Task: estimate the rev-vdW-DF2 result for H in place of one Si atom 1.4 Å below the Si-terminated MnP-type RhSi(011) surface (axes b < a < c, H sits at the side of the vacancy, whose formation is included).
Answer: height of H relative to the top atomic plane of the clean surface -0.10 Å, deviation of the hydrogen atom from the regular lattice position 1.63 Å, shortest H–Rh distance 1.76 Å, partial charge on H from Bader analysis -0.15 e and Δr_max (host atoms) 0.43 Å

Task: estimate the GGA-PBEsol result for (Sr, Sn)-codoped w-GaN with Sr on 16.7% and Sn on 16.7% of cation sites (zero stress, one Ga32Sr8Sn8N48 SQS supercell, coherent switching path through the planar layered-hexagonal structure) (remark: not checked against measurements).
Answer: ferroelectric switching energy barrier 336.7 meV per formula unit, E_reversed − E_initial (dopants fixed in place) -7.0 meV per formula unit and switched charge density along c divided by two (Ps) 117.0 μC/cm2

Task: estimate the r2SCAN+rVV10//rev-vdW-DF2 result for MoO2Cl2* on Si-precovered Mo(321), 5.4 Si nm⁻² (slab cell with a surface area of 1.11 nm²) (remark: the same calculation in rev-vdW-DF2 missed its lab check on clean surfaces; it may split as it lands; an adsorbed state may be short-lived).
Answer: adsorption energy relative to that on the clean surface (positive = destabilized) 2.46 eV

Q: What does RPBE//r2SCAN+rVV10 give for the removal of one surface atom as NH3(g) on bare NbN(100) following hydrogen adsorption, 5.2 × 10¹⁴ cm⁻² H added (0.78 nm² slab cell) (remark: not checked against measurements; a rebuilt layer, which a real surface needn't reach; an upper bound)?
A: The energy cost of removal at the easiest site found, with any ligands abstracted from the surface is 0.69 eV.

Q: What does rev-vdW-DF2 give for the band of the Ge-H stretch of GeH bonded to Ge and two Si (one mode per cell) at the reacting site before the step Br* + H* → HBr(g) (at two bonded surface atoms (Ge-Br and Ge-H)) on Si(110) slab with H atoms on the remaining surface sites (1.3 nm² per periodic cell)?
A: The ν̃_harm is 1989 1/cm.

Task: estimate the HSE06 on r2SCAN geometries result for an H atom (neighbours Zn at 1.73 Å (which has 3 O), Zn at 1.74 Å (3 O), Zn at 1.95 Å (3 O); nearest O at 2.74 and 2.81 Å) at an O vacancy holding two H (charge 0; as two H on metals; the missing O was bonded to 4 Zn; nearest metals Zn at 1.9 Å, Zn at 1.9 Å, Zn at 1.9 Å, Zn at 2.2 Å and Ga at 3.5 Å) in amorphous In-Ga-Zn oxide (In:Ga:Zn = 5:1:6) (remark: such values missed their lab check, which had only other elements; a learned potential made the glass).
Answer: electric quadrupole coupling constant C_Q of the ²H nucleus -0.044 MHz and electric field gradient asymmetry parameter 0.64

Task: estimate the r2SCAN+rVV10//rev-vdW-DF2 result for the reaction Ru(dmbd)(CO)3* → Ru(CH3C(CH)C(CH2)CH3)(CO)3* + H* on Ru(0001) precovered with 7.5 CO per nm² (1.59 nm² cell, dmbd: 2,3-dimethylbutadiene) (remark: the same calculation in rev-vdW-DF2 missed its lab check on clean surfaces' barriers; the barrier may be too high, as the path starts above the reactants' lowest state; only an estimate, as no saddle converged; it binds differently on the clean surface).
Answer: ΔEa,app (covered − clean), with gas-phase reference states 1.32 eV

Q: What does harmonic transition-state theory on r2SCAN+rVV10//rev-vdW-DF2 give for the Al(C2H5)2* fragmentation step giving Al(C2H5)* + C2H5* on a RuAl(110) slab with an Al/Ru mixed termination (remark: the same calculation in rev-vdW-DF2 missed its lab check on barriers; the slab's lower magnetic state isn't used)?
A: The log10 of the forward rate coefficient in s⁻¹ at 200 °C is 12.2, the log10 of the forward rate coefficient in s⁻¹ at 300 °C is 12.2, the log10 of the forward rate coefficient in s⁻¹ at 400 °C is 12.2 and the log10(k_rev/s⁻¹) at 300 °C, per site at unit coverages is 8.3.

Task: estimate the PBEsol ΔSCF on r2SCAN+rVV10 geometries result for an N atom (bonded to 2 C and Hf, and to Zn of the surface) of intact adsorbed HfCp(NMe2)3 on hydroxylated (0001) surface of wurtzite ZnO with 5.6 bridging OH groups per nm² (coverage = 0.92/nm2) (remark: not checked against measurements; the slab has an unscreened polarization field; partly dissociated, with a bond stretched by over 18%; a bond of the surface opens).
Answer: core-level N 1s binding-energy shift relative to N bonded to 2 C and Hf in gaseous HfCp(NMe2)3, a mean over 3 such atoms -1.84 eV

Q: What does r2SCAN ΔSCF on r2SCAN+rVV10 geometries give for a C atom (in CHFeO2; bonded to H and 2 O) of the adsorbed product of the step O-Fe(C5H5)* + HCOOH → O-Fe(O2CH)* + CpH (earlier: FeCp2 binds at O-H and loses Cp as CpH) on α-cristobalite SiO2(101) surface with 4.9 single silanol groups per nm² (coverage = 0.61/nm2) (remark: not checked against measurements; the product may have lower forms; less sure, as electrons probably drifted into a level that the hole pulls down)?
A: The C 1s core-level shift relative to C bonded to H and 2 O in gas-phase HCOOH is -1.54 eV and the ΔBE_final(C 1s) vs. C bonded to H and 2 O in gas-phase HCOOH is -1.81 eV.

Task: estimate the DD-PBE0 on HSE06 geometries result for the point defect K_Al in w-AlN (charge -1, spin 1/2, about Cs symmetry, nucleus: K with 5 N at 2.29 to 3.10 Å, part of the defect, 2.29 Å from the atom with the most spin) (remark: the isotropic part lacks core polarization).
Answer: isotropic ³⁹K hyperfine coupling a 13.5 MHz and b for ³⁹K (A∥ = a + 2b) 7.48 MHz

Q: What does DD-r2SCAN give for a Si_Hf-W_Hf pair in m-HfO2 (spin state with total moment 1 μB for defect charge +3 and 0 μB for defect charge +2) (remark: the same atoms are lower as another defect; such values missed their lab check)?
A: The effective phonon energy at charge +3, +3/+2 configuration coordinate is 27 meV, the Franck–Condon relaxation energy in charge state +2 after a vertical transition from charge state +3 is 1.48 eV, the mean number of phonons emitted (Huang–Rhys factor) on relaxing in charge state +2 from the charge +3 geometry is 43, the effective phonon energy at charge +2, +3/+2 configuration coordinate is 30 meV and the FWHM at 0 K of the luminescence from electron capture by a centre of charge +3 is 0.58 eV.

Q: What does r²SCAN give for cubic SiC (3C, F-43m) doped with 7.6×10²⁰ cm⁻³ O (1.56% of the Si sites) (neutral dopant superlattice, r2SCAN cell parameters of the undoped host, mm2 (C2v) symmetry at the dopant, SOC excluded) (remark: not checked against measurements)?
A: The rms electron–impurity matrix element times supercell volume at momentum transfer 1.44 Å⁻¹, 0.00 eV from the band edge is 27 eV Å³.

Task: estimate the CCSD(T)//ωB97X-D3(BJ) result for the gas-phase dissociative electron attachment e⁻ + NiCl2(NHMe2) → NiCl2⁻ + HNMe2 (remark: not checked against measurements).
Answer: minimum energy thermochemically required for the reaction at 0 K -1.47 eV

Q: What does r2SCAN+rVV10 give for the reaction NH3(g) + CH3* → NH2* + CH4(g) (exchange with a surface group; the molecule's H atom bonds to the surface group's C atom, and the rest of the molecule stays on the surface) at a surface Ga atom on otherwise H-covered Al0.5Ga0.5N(0001) (H on three top atoms in four, a neighbouring Ga bears H, 1.02 nm² cell) (remark: one random arrangement of the alloy)?
A: The outward dipole moment change Δμ per cell after the reaction step, relative to the surface before it, excluding any gas-phase product is 0.27 e Å.

Task: estimate the transition-state theory on rev-vdW-DF2 on r2SCAN+rVV10 geometries result for one NO molecule in amorphous SiO2 with one OH group per six Si atoms (Si36O75H6 model) (remark: not checked against measurements; the glass is a bond-switching model; the search can miss sites where the gas takes an electron or reacts; uncertain by an order of magnitude or more; a real film may be far more permeable; in some cells the top is approximate, as no saddle converged, or what the saddle joins is unconfirmed).
Answer: median log10 gas permeability over 5 cells (mol·m⁻¹·s⁻¹·Pa⁻¹, dilute limit, 25 °C) -24.9, median log10 gas permeability over 5 cells (mol·m⁻¹·s⁻¹·Pa⁻¹, dilute limit, 200 °C) -21.3 and median log10 gas permeability over 5 cells (mol·m⁻¹·s⁻¹·Pa⁻¹, dilute limit, 400 °C) -19.4

Q: What does B3LYP-D4/C-PCM give for the reaction intermediate for cleavage of the Ge–O bond in Ge(OH)3-OGe(OH)3 (GeO2 cluster model) by H3PO4 in aqueous solution (no further explicit waters, etchant at 1 mol/L, associative path; at this point: adduct)?
A: The Ge–O(leaving group) distance is 2.114 Å.

Task: estimate the r2SCAN+rVV10//rev-vdW-DF2 result for the reaction Ir(cod)(Cp)* → Ir(cod)* + (Cp)* on Ir(211) precovered with 7.7 O per nm² (1.82 nm² cell, cod: 1,5-cyclooctadiene) (remark: the same calculation in rev-vdW-DF2 missed its lab check on clean surfaces' barriers; the clean surface's value is doubtful; the clean surface was searched harder than the layer; DFT didn't follow the whole path; it binds differently on the clean surface).
Answer: ΔEa,app (covered − clean), with gas-phase reference states 1.73 eV

Q: What does r2SCAN on HSE06 geometries give for a V_Al-H_i pair in theta-Al2O3 (charge 0, spin 1, on the Al site with 4 O at a mean 1.77 Å, about C1 symmetry, nucleus: O with 4 Al at 1.80 to 2.03 Å, 2.64 Å from the atom with the most spin)?
A: The quadrupolar coupling constant χ of oxygen-17 is -0.91 MHz and the site spin magnetisation (Voronoi-cell integration) is 0.035 electrons.

Q: What does harmonic transition-state theory on r2SCAN+rVV10//rev-vdW-DF2 give for SiH2I2* dissociation to SiHI2* and H* on the Ni/Si-terminated NiSi(111) surface at a preadsorbed Cl coverage of 6.9 nm⁻² (slab cell with a surface area of 1.16 nm²) (remark: the same calculation in rev-vdW-DF2 missed its lab check on clean surfaces' barriers; the layer rearranges into a higher form than its reference, and a lower one may exist)?
A: The log10(k_rev/s⁻¹) at 300 °C, per site at unit coverages is 7.1.

Task: estimate the ωB97M-V/SMD//B3LYP-D4 result for the aqueous cleavage of the Hf-O bond of Hf(OH)3-OAl(OH)2(H2O) (a cluster model of doped or mixed HfO2) by F⁻ (3 further explicit waters, etchant at 1 mol/L, a path on which the metal first binds the new group) (remark: this method missed its lab check; the change with temperature is unreliable; the metal has fewer neighbors than in many solids, so may react far more easily than its film; the metal may hold too few waters; ωB97M-V's barriers on metals are below measured ones; forms with a further bridge, which can be much lower, were left out).
Answer: overall free-energy barrier ΔG‡ (80 °C, largest climb from the reactants or any earlier minimum) 51.5 kJ mol⁻¹ and log10 of the reaction rate per bond in 1/s from the Eyring equation at 80 °C with 1 M etchant 5.3

Task: estimate the RPBE on r2SCAN geometries result for the point defect Sn_Al in cubic Mo3Al in Pm-3n (chemical potentials bounded by the elemental phases or spontaneous vacancy formation, competing compounds not considered) (remark: not checked against measurements).
Answer: defect formation energy of dissolved Sn, Mo-rich chemical potentials, bulk Sn reference 0.31 eV and defect formation energy of dissolved Sn, Al-rich chemical potentials, bulk Sn reference 1.23 eV

Q: What does HSE06 give for the point defect Ca_Y in rhombohedral YOF in R-3m (chemical potentials referenced to the elemental phases) (remark: a hybrid suits this metal reservoir poorly; not checked against measurements)?
A: The formation energy ΔEf with the Fermi level at the center of the bandgap is 2.27 eV, the defect charge state q (EF at midgap) is -1 e, the formation energy at the VBM for charge state +2 is 1.94 eV, the formation energy at the VBM for charge state +1 is 2.90 eV and the formation energy at the VBM for charge state -1 is 5.59 eV.

Task: estimate the PBEsol on r2SCAN geometries result for the point defect Li_i in cubic TiC in Fm-3m (remark: not checked against measurements).
Answer: heat of solution of Li from bulk lithium 3.87 eV